crystal & space group & system & theory & remark & result \\
\hline
tetragonal BiIrSc & I4mm & - & r²SCAN+rVV10 & - & density 11.16 g/cm^3; E$_{hull}$ (compound itself excluded from the hull) 140 meV per atom; cohesion energy 5.38 eV/atom; total DOS at the Fermi energy 0.26 per eV per atom \\
orthorhombic NiBa$_{2}$O$_{3}$ & Immm & - & r²SCAN+U & - & formation energy per atom -2.25 eV/atom \\
knock-on displacement of cadmium in GaP & - & - & DFT (PBEsol) & - & ΔV$_{rel}$ of the defect pair -4.84 Å³ \\
hexagonal Co$_{6}$YP$_{4}$ & P$\bar{6}$m2 & no spin & DFT (r2SCAN) & - & formation energy per atom -0.67 eV/atom \\
orthorhombic LuLaSe$_{3}$ & Cmcm & - & r²SCAN+rVV10 & - & formation energy per atom -2.25 eV/atom \\
AcSBr & R-3m & - & hybrid DFT (HSE06) & - & theoretical direct band gap 4.26 eV \\
Na3NO4 & R3c & - & DFT (r2SCAN) & - & E$_{hull}$ (compound itself excluded from the hull) 32 meV per atom \\
Cu on Pd(100) (substrate temperature 300 K, deposition rate 0.01 ML/s) & - & - & VASP (PBE) & - & intralayer diffusion barrier 0.666 eV; step-down barrier E$_{down}$ 0.515 eV; log₁₀ of the island number density in cm⁻² 13.17; exposed seed area fraction after 1 ML of deposition 4.34 %; fraction of atoms exchanged into the seed layer 0.0 % \\
beryllium-doped GaAs with a dopant concentration of 10^19 cm⁻³, grown at 1000 °C and anion share 0.58 & - & - & VASP (PBEsol with hybrid band edges) & - & log10 of the hole concentration in cm⁻³ 19.00; base-10 logarithm of the compensating charge per cubic centimeter 16.41; log10 dopant solubility [cm^-3] 20.53; supersaturation in energy terms -0.724 eV \\
trigonal MgTlIO$_{6}$ & P312 & - & DFT (r2SCAN) & - & theoretical band gap 0.89 eV \\
hexagonal titanium(III) phosphide(10$\bar{1}$0) slab & P6$_{3}$/mmc & - & PET-MAD & - & MLIP transition-state energy for H$_{2}$ dissociation on MLIP-relaxed structures 0.53 eV; E$_{ads}$(H$_{2}$, molecular) (MLIP energies and geometries) -0.14 eV; H$_{2}$ dissociation final-state energy E$_{FS}$ (adjacent fragments, ML potential energies and geometries) 0.44 eV \\
hBN with C on B(-1,-1) B(0,0) B(1,0) B(1,1) N(-1,-1) N(0,0) N(1,0) and Be on B(0,-1) at (0, +1)% strain & - & - & r²SCAN ΔSCF energy and orbital transition dipole, with a fixed refractive index & - & spontaneous emission lifetime 1.53 ns \\
rhombohedral Mg$_{3}$Li$_{2}$S$_{4}$ & R$\bar{3}$m & - & hybrid DFT (HSE06) & - & theoretical direct band gap 4.72 eV \\
NbN on nitride planes Al·Al·Al·Al·Al·Ga on GaN at +0% strain, In in channel plane 2 & - & - & our DFT code (PBE) & planes in order from the GaN & sheet density 16.5 10¹²/cm²; average potential barrier height 1.60 eV; minimum buckling height of the nitride planes 0.58 Å; depth of the channel electron gas 3.83 Å; sub-band separation 0.809 eV \\
Al$_{24}$Ga$_{12}$N$_{36}$:(C–Si) & - & - & HSE06 configuration-coordinate curves (equal parabolas), with PBE+U band edges corrected to HSE06 & - & activation energy for hole capture 0.0363 eV \\
Sr4MgRe2O12 & R-3 & - & DFT (r2SCAN) & - & magnetic moment per atom 0.00 μ_B/atom \\
hexagonal CuPtBa & P6$_{3}$/mmc & - & DFT (r2SCAN) & - & density 8.90 g/cm^3; E$_{hull}$ (compound itself excluded from the hull) 78 meV per atom; cohesion energy 4.39 eV/atom; total DOS at the Fermi energy 0.39 per eV per atom \\
Zr3Ni & Cmcm & (001) surface, no spin & DFT (r2SCAN) & - & surface formation energy 1.99 J m⁻² \\
tetragonal Nb$_{2}$ThSi$_{2}$C & P4/mmm & - & DFT (r2SCAN) & - & atomic volume 17.3 Å3/atom \\
cubic PbSc$_{3}$C & Pm$\bar{3}$m & - & DFT (r2SCAN) & - & atomic volume 18.8 Å3/atom \\
rhombohedral calcium zirconium trioxide(0001) slab & R$\bar{3}$ & - & r²SCAN+rVV10 & - & VBM depth below vacuum 4.41 eV \\
Li2SnF6 & P42/mnm & - & DFT (r2SCAN) & - & formation energy per atom -2.98 eV/atom \\
SrSmAl4 & F-43m & interstitial H & DFT (r2SCAN) & 4f moments left out & binding energy E$_{b}$ of one inserted H atom -0.03 eV; change in cell volume induced by one extra hydrogen atom 3.3 Å³; H-induced change in net cell magnetic moment (one atom added) 0.00 μ_B \\
Th2TlC2Te2 & C2/m & (001) surface & r²SCAN+rVV10 & - & work function 3.58 eV \\
MoS2, doped with 10^18.3 cm⁻³ Nb, grown at 480 °C with anion share 0 & - & - & HSE06 defect energies with mass action & in holes, at the solubility limit & log10 doping limit (cm⁻³) 17.80 \\
BaRh2Si2 & I4/mmm & - & DFT (PBE) & - & density 6.41 g/cm^3; E$_{hull}$ (compound itself excluded from the hull) 19 meV per atom; cohesion energy 5.35 eV/atom; total DOS at the Fermi energy 0.26 per eV per atom \\
10 µm zinc-blende SiC layer doped at 1×10¹⁶ cm⁻³ & - & - & VASP (mBJ) & - & reverse bias at breakdown 619 V; critical field E$_{c}$ 1.47 MV/cm; field at which the electron impact ionization coefficient reaches 10⁴ cm⁻¹ 1.52 MV/cm \\
monoclinic lithium titanium oxyphosphate & P2$_{1}$/c & - & DFT (r2SCAN) & - & magnetic moment per atom 0.00 μ_B/atom \\
ThSiO4 & I41/amd & - & r²SCAN+rVV10, averaged at 300 K & - & ⟨m$_{h}$*⟩ 1.44 m₀ \\
GaSb, doped with 10^20.54 cm⁻³ Be, grown at 700 °C with anion share 0.92 & - & - & VASP (PBEsol) & - & log10 of the hole concentration in cm⁻³ 20.54 \\
hexagonal AlTmO$_{3}$ & P6$_{3}$/mmc & - & DFT (r2SCAN) & 4f moments left out & magnetic moment per atom 0.00 μ_B/atom \\
Na5InO4 & Pmmn & - & DFT (r2SCAN) & - & formation energy per atom -1.56 eV/atom \\